DFT results

detachment of acac from SiH₃ in SiH₃OC(CH₃)(CHC(CH₃)(O))* on Mo(321), with both fragments remaining adsorbed, acac: acetylacetonate | rev-vdW-DF2 (remark: this method missed its lab check; a lower, chelated state may have been missed; it probably has a faster way to split) | transition-state energy relative to the adsorbed reactant: 0.14 eV
elementary step SiHN(C(CH₃)(NCH₃))(CH₃)* → SiH* + Me-amd* on the (101̄1) surface of ruthenium, Me-amd: N,N'-dimethylacetamidinate | RPBE//rev-vdW-DF2 | transition-state energy relative to the adsorbed reactant: 0.30 eV